Calculated properties

AlB4N5 (I-4m2, #119) | r²SCAN | low-frequency dielectric constant: 8.5